Calculated properties

## RbKC2O2 (Cmcm, #63), under uniaxial strain of +1.5% in the [010] direction
TASK results
calculated minimum direct band gap: 4.940 eV

## In2Al4As5Bi (P3m1), -2.25% biaxial strain in the (0001) plane
HSE06 results
calculated minimum direct band gap: 0.431 eV
strain energy per atom: 12.30 meV atom⁻¹
avg. in-plane stress (+ = tension): -3.535 GPa

## Cd2BeS2Se (Imm2, #44)
PBE0@PBE results
calculated minimum direct band gap: 3.219 eV

## W2Mo2S2Te5Se (Cm, #8), +3% biaxial (001) strain at constant perpendicular cell length
HSE06+D3 results
calculated minimum direct band gap: 1.361 eV
strain energy per atom: 23.71 meV atom⁻¹
avg. in-plane stress (+ = tension): 5.307 GPa

## TiSn3S8 (R-3m, #166)
LDA results
calculated minimum direct band gap: 0.412 eV

## Hf4ZrTiN4O6 (Cm), at 2 GPa
PBEsol results
calculated minimum direct band gap: 2.446 eV

## SrMgYTaO6 (F-43m, #216)
sX-LDA results
calculated minimum direct band gap: 4.455 eV

## K2TaNbO6 (Cm, #8), under uniaxial strain of +2% in the [001] direction
TASK results
calculated minimum direct band gap: 3.610 eV